* CrVSe₄ in P2/m: BEEF-vdW D(E) averaged from about 0.4 eV below to about 0.4 eV above EF 0.646 states/eV per atom, spin polarization near EF 70.38 %, maximum local spin moment 2.628 μ_B
* RhMgN in P4/mmm: r²SCAN D(E) averaged from about 0.4 eV below to about 0.4 eV above EF 0.530 states/eV per atom, max. Γ phonon freq. (computed cell) 774.4 1/cm
* MgHfPd2 in Cmmm: HSE06 D(E) averaged from about 0.4 eV below to about 0.4 eV above EF 0.440 states/eV per atom
* Al₃Ga₂O₈ in C2/m, biaxially strained by +1% in the (010) plane: r²SCAN D(E) averaged from about 0.4 eV below to about 0.4 eV above EF 0.397 states/eV per atom, E_strain 2.301 meV per atom, average in-plane stress (σxx + σyy)/2 (tensile > 0) 3.620 GPa
* Al₃N₂P in P3m1, sheared by +1.5% between the [0001] and [112̄0] axes: optB88-vdW D(E) averaged from about 0.4 eV below to about 0.4 eV above EF 0.047 states/eV per atom
* MoNi4 in I4/m: HSE06 D(E) averaged from about 0.4 eV below to about 0.4 eV above EF 0.592 states/eV per atom
* CdPd in Pmma: PBEsol D(E) averaged from about 0.4 eV below to about 0.4 eV above EF 0.325 states/eV per atom, ħω_p (directional average) 7.237 eV, (ρλ)_avg over directions 10.15 10⁻¹⁶ Ω m²
* BiAu₄Sr₄Sb₃ in P4̄3m: MGGAC D(E) averaged from about 0.4 eV below to about 0.4 eV above EF 0.050 states/eV per atom
* CdZnZrY in I4/mmm: vdW-DF D(E) averaged from about 0.4 eV below to about 0.4 eV above EF 0.901 states/eV per atom, excess enthalpy over a mechanical mixture of P4/mmm YZrZn₂ and P4/mmm YZrCd₂ 25.87 meV per atom
* Fe2NiSi in Imm2: PBEsol D(E) averaged from about 0.4 eV below to about 0.4 eV above EF 0.862 states/eV per atom, spin polarization near EF -40.67 %, max. Γ phonon freq. (computed cell) 340.4 1/cm, maximum local spin moment 2.504 μ_B
* Bi₆Zr₂HfCa₃ in C2/m: OFR2 D(E) averaged from about 0.4 eV below to about 0.4 eV above EF 0.294 states/eV per atom
* ordered Ti₀.₈Zr₀.₂SSe in P3m1: MN15-L D(E) averaged from about 0.4 eV below to about 0.4 eV above EF 0.215 states/eV per atom
* CuAuZrHf in Cmm2: BEEF-vdW D(E) averaged from about 0.4 eV below to about 0.4 eV above EF 0.538 states/eV per atom
* OsNb₁₁ in Immm, under 12 GPa: HISS D(E) averaged from about 0.4 eV below to about 0.4 eV above EF 0.814 states/eV per atom
* Ga₃Fe₂Mn in Cmmm: HSE06 D(E) averaged from about 0.4 eV below to about 0.4 eV above EF 0.266 states/eV per atom, maximum local spin moment 3.857 μ_B
* Pd₂Si in I4/mmm: vdW-DF-cx D(E) averaged from about 0.4 eV below to about 0.4 eV above EF 0.461 states/eV per atom
* Al₂Ni₂RuGe in I4/mmm: LDA D(E) averaged from about 0.4 eV below to about 0.4 eV above EF 0.444 states/eV per atom
* Y3Ru2Au in P4/mmm: r²SCAN D(E) averaged from about 0.4 eV below to about 0.4 eV above EF 0.467 states/eV per atom
* InAl₂Co₆Hf₃ in Immm: HSEsol D(E) averaged from about 0.4 eV below to about 0.4 eV above EF 0.501 states/eV per atom, spin polarization near EF -25.17 %, maximum local spin moment 1.720 μ_B
* 9R-BaRuO3 in R-3m, +5.4% shear strain between [1-100] and [11-20]: r2SCAN+SOC D(E) averaged from about 0.4 eV below to about 0.4 eV above EF 0.577 states/eV per atom
* L12 Ir₃V: LDA D(E) averaged from about 0.4 eV below to about 0.4 eV above EF 0.683 states/eV per atom
* Au₂PtCuLa₂Ge₄ in C222: r2SCAN+D3(BJ)+SOC D(E) averaged from about 0.4 eV below to about 0.4 eV above EF 0.339 states/eV per atom
* Ru₂YP₂ in Fmmm: r²SCAN D(E) averaged from about 0.4 eV below to about 0.4 eV above EF 0.348 states/eV per atom, max. Γ phonon freq. (computed cell) 416.4 1/cm
* ordered Hf₀.₅Zr₀.₅SnSe₂Te₂ in C2/m: r²SCAN D(E) averaged from about 0.4 eV below to about 0.4 eV above EF 0.165 states/eV per atom
* Al₅GaN₅P in P3m1, biaxially strained by +2% in the (0001) plane: HSE12 D(E) averaged from about 0.4 eV below to about 0.4 eV above EF 0.015 states/eV per atom
* In₃Ag₃Te₅Se in Cm: LDA D(E) averaged from about 0.4 eV below to about 0.4 eV above EF 0.464 states/eV per atom, excess enthalpy over a mechanical mixture of R3̄m AgInSe₂ and R3̄m AgInTe₂ 7.409 meV per atom
* Rh₂CoTi₃ in P4/mmm: BEEF-vdW D(E) averaged from about 0.4 eV below to about 0.4 eV above EF 1.174 states/eV per atom, maximum local spin moment 1.010 μ_B
* CuCo₄Zr in F4̄3m: AM05 D(E) averaged from about 0.4 eV below to about 0.4 eV above EF 1.243 states/eV per atom, spin polarization near EF -56.66 %, maximum local spin moment 1.132 μ_B
* CoW in Pmma: r²SCAN D(E) averaged from about 0.4 eV below to about 0.4 eV above EF 0.838 states/eV per atom, max. Γ phonon freq. (computed cell) 267.3 1/cm
* MnTa₂Ti₂ in Fmmm: PBEsol D(E) averaged from about 0.4 eV below to about 0.4 eV above EF 1.058 states/eV per atom, max. Γ phonon freq. (computed cell) 309.1 1/cm
* WNbZr in Imma: HSE06 D(E) averaged from about 0.4 eV below to about 0.4 eV above EF 0.952 states/eV per atom
* TaCs₂F₄ in Fmmm: r2SCAN+D3(BJ) D(E) averaged from about 0.4 eV below to about 0.4 eV above EF 0.751 states/eV per atom